DFT results

clean Si(001)-2×1, band of the rock of SiH2 bonded to two Si (mixed with the wag of H bonded to two Si; motion of the slab's own bonds; one mode per cell) at the reacting site after the step Si2H6(g) → Si2H5* + H* (at the two atoms of one dimer (bare Si and bare Si)), 2.4 nm² cell
functional: rev-vdW-DF2
remark: the product may have lower forms
ν̃_harm: 474 cm^-1

OH-terminated α-cristobalite SiO2(101) with 4.9 single Si-OH groups per nm², band of the O-H stretch of hydrogen-bonded OH bonded to Si (one mode per cell) at the reacting site after the step Hf-O-H* + HfCl4 → Hf-O-HfCl3* + HCl (earlier: HfCl4 binds at O-H and loses Cl as HCl, then H2O replaces the grafted group's Cl with OH, releasing HCl (three times)), A_cell = 1.6 nm²
functional: PBEsol
remark: such values missed their lab check in r2SCAN+rVV10; the product may have lower forms
ν̃_harm: 3301 cm^-1